{"compound": "system of one F atom and an unsupported 1H-WS2 monolayer with one vacant S site in its upper face", "method": "RPBE-D3(0) on r2SCAN+rVV10 geometries", "remark": "r2SCAN+rVV10 missed the one such barrier measured; bonds of the sheet break open; the atom probably desorbs more easily than it passes; partly strain, at r2SCAN+rVV10's lattice constant", "barrier for passage through the layer for an atom arriving from above, measured from where it lands [eV]": 6.05, "activation energy for crossing the sheet upward from its landing site [eV]": 3.80}
{"compound": "gaseous Si(vinyl)Cl2", "system": "name: dichloro(vinyl)silicon", "method": "G0W0@ωB97X-D3(BJ)//ωB97X-D3(BJ)", "remark": "not checked against measurements", "binding energy of the occupied level numbered 1 from the HOMO, degenerate sets counted once [eV]": 8.6, "binding energy of the occupied level numbered 2 from the HOMO, degenerate sets counted once [eV]": 11.0, "binding energy of the occupied level numbered 3 from the HOMO, degenerate sets counted once [eV]": 12.0, "binding energy of the occupied level numbered 4 from the HOMO, degenerate sets counted once [eV]": 12.2, "binding energy of the occupied level numbered 5 from the HOMO, degenerate sets counted once [eV]": 13.0, "binding energy of the occupied level numbered 6 from the HOMO, degenerate sets counted once [eV]": 13.1}
{"compound": "Ge adatom on Ta(100)", "method": "transition-state theory on RPBE with r2SCAN+rVV10's prefactor", "remark": "the same calculation in r2SCAN+rVV10 missed its lab check on barriers", "hop frequency per pathway in the easiest direction at 25 °C [s⁻¹]": 6.9e-20, "hop frequency per pathway in the easiest direction at 100 °C [s⁻¹]": 1.7e-13, "hop frequency per pathway in the easiest direction at 250 °C [s⁻¹]": 3.4e-06, "hop frequency per pathway in the easiest direction at 400 °C [s⁻¹]": 0.038}
{"compound": "Ni(C2H5)Cl* dissociation to NiCl* + C2H5* on NiAl(100)-Al", "method": "RPBE//rev-vdW-DF2", "remark": "this method puts whole depositions too far uphill", "reaction energy relative to isolated adsorbed species, without coadsorbate interactions [eV]": -0.31}
{"compound": "single V atom on free-standing ML 1H-WSe2 with an in-plane Se divacancy, both vacancies in the top face at adjacent sites", "system": "where it lands from below", "method": "r2SCAN+rVV10", "QTAIM charge of V [e]": 1.03, "m_Hirshfeld(V) [Bohr magnetons]": 3.03, "total magnetization [Bohr magnetons]": 3, "shortest vanadium–selenium distance [Å]": 2.43, "shortest vanadium–tungsten distance [Å]": 3.07}
{"compound": "SiH2Cl2 on the fluorinated (111) surface of bixbyite In2O3 carrying 10.1 F atoms per nm²", "system": "coverage 0.56 per nm², intact", "method": "RPBE-D3//r2SCAN+rVV10", "remark": "not checked against measurements; one of several forms of this termination; at best metastable, as a reacted form is lower in r2SCAN+rVV10", "energy of adsorption, negative when adsorption is favorable [eV]": -0.28}
{"compound": "am-Ga2O3", "system": "O atom (bonded to 4 Ga; to 3 Ga without the defect; 3.77 Å from the defect) at interstitial H (charge -1; as H on metal; nearest metals Ga at 1.6 Å, Ga at 1.8 Å, Ga at 2.8 Å, Ga at 2.9 Å and Ga at 3.0 Å)", "method": "DFT (r2SCAN)", "remark": "not checked against measurements; a learned potential made the glass; usually not the lowest form at this charge; without the cell's charged background, about 0.2 eV higher per unit of positive charge; with the core hole its sign may differ", "O 1s XPS binding energy shift (initial-state approximation) referenced to the mean of all O sites in the defect-free film [eV]": -0.27, "change in the atom's initial-state O 1s binding energy on introducing the defect [eV]": -0.09}
{"compound": "reaction HCl* → Cl* + H* on Si-terminated MnP-type RhSi(011) (axes b < a < c) precovered with 8.8 Cl per nm²", "system": "1.58 nm² cell", "method": "optB88-vdW//rev-vdW-DF2", "remark": "the same calculation in rev-vdW-DF2 missed its lab check on clean surfaces' barriers; the saddle has no imaginary mode on a rigid slab; any barrier to entering the layer is left out", "energy of the activated complex relative to the reactant in the gas phase [eV]": 0.29}
{"compound": "alpha-cristobalite SiO2 (101) surface carrying 4.9 × 10¹⁴ single silanols/cm²", "system": "band of the bend of CH bonded to two C and Ru (the 2nd highest in wavenumber of 5 such; one mode per cell) at the reacting site before the step O-Ru(C5H5)* + HCOOH → O-Ru(O2CH)* + CpH (earlier: RuCp2 binds at O-H and loses Cp as CpH), 1.6 nm² cell", "method": "rev-vdW-DF2", "remark": "such values missed their lab check in r2SCAN+rVV10", "harmonic vibrational frequency [cm-1]": 1223}
{"compound": "the reaction CH3CH2CHCH2* → CH3CHCHCH2* + H* on Ir(100)", "method": "RPBE//rev-vdW-DF2", "remark": "not checked against measurements", "reaction energy relative to isolated adsorbed species, without coadsorbate interactions [eV]": -0.46}
{"compound": "wz-Zn0.67Mg0.33O with Sn and compensating vacancies on 4.17% and 4.17% of the cation lattice sites, respectively", "system": "stress-free, one quasi-random Zn28Mg16Sn2O48 cell, uniform polarization reversal through the layered hexagonal structure", "method": "r2SCAN+rVV10", "V‡ per cation site [Å3]": 22.81, "lattice parameter ratio c/a of the transition-state structure": 1.351, "computed energy gap (at the transition state) [eV]": 2.02}
{"compound": "otherwise bare Si0.5Ge0.5(001)-2×1 surface, biaxially strained by −2.0% to match the in-plane lattice of Si", "system": "reaction BCl* → B* + Cl* (decomposition of an adsorbed fragment; the group's Cl moves to a surface Ge atom that is bonded to its site) bridging neighbouring atoms of two dimers in one row (Si and Si), 2.36 nm² cell", "method": "transition-state theory on rev-vdW-DF2//r2SCAN+rVV10", "remark": "r2SCAN+rVV10 missed its lab check on barriers; a state with two lone dangling bonds may have a lower, spin-polarized form; one random arrangement of the alloy; the reference surface relaxed to a lower form", "base-10 logarithm of the barrier-crossing rate constant in s⁻¹ at 400 °C": 3.0, "base-10 logarithm of the barrier-crossing rate constant in s⁻¹ at 600 °C": 5.2, "base-10 logarithm of the barrier-crossing rate constant in s⁻¹ at 800 °C": 6.6, "base-10 logarithm of the barrier-crossing rate constant in s⁻¹ at 1000 °C": 7.6}
{"compound": "single interstitial Zr atom in a-Ru70Ta30", "system": "relaxed from the largest voids, mean over sites", "method": "DFT (r2SCAN)", "remark": "a learned potential made the glass", "Zr Bader charge at the local minimum [e]": 1.47, "QTAIM atomic volume of Zr at the equilibrium position [Å3]": 12.8, "Zr magmom, relaxed site [Bohr magnetons]": 0, "d_NN of Zr at its relaxed site [Å]": 2.57}
{"compound": "otherwise clean GaN(10-10), with one Sc atom in the nearest like top site that isn't bonded to the site", "system": "reaction CH3* + H* → CH4(g) (recombinative desorption) at two bonded surface atoms (Ga-CH3 and N-H), 1.32 nm² cell", "method": "rev-vdW-DF2//r2SCAN+rVV10", "remark": "r2SCAN+rVV10 missed its lab check on barriers", "activation energy [eV]": 2.37, "backward barrier from the adsorbed products [eV]": 1.29}
{"compound": "gas-phase oxidative addition Ir(hfac)(CO) + N2H4 → Ir(hfac)(NH2)2(CO)", "system": "hfac: hexafluoroacetylacetonate", "method": "transition-state theory with Eckart tunneling on ωB97M-V//ωB97X-D3(BJ)", "remark": "this method missed its lab check on rates; spin-contaminated; overstated, as the saddle lies below the reactants; may be far slower at low pressure", "log10(k_∞/cm³ molecule⁻¹ s⁻¹) at 100 °C": -14.4, "log10(k_∞/cm³ molecule⁻¹ s⁻¹) at 200 °C": -14.4, "log10(k_∞/cm³ molecule⁻¹ s⁻¹) at 300 °C": -14.4, "log10(k_∞/cm³ molecule⁻¹ s⁻¹) at 400 °C": -14.3}
{"compound": "wurtzite gallium mononitride", "system": "As_{N}–Be_{Ga} complex, charge +1", "method": "DFT (r2SCAN)", "remark": "such values missed their lab check", "initial-state chemical shift of the nitrogen 1s binding energy for one atom 4.4 Å from the centre of the defect, referenced to the perfect lattice [eV]": 0.67, "initial-state chemical shift of the nitrogen 1s binding energy for one atom 5.2 Å from the centre of the defect, referenced to the perfect lattice [eV]": 0.62}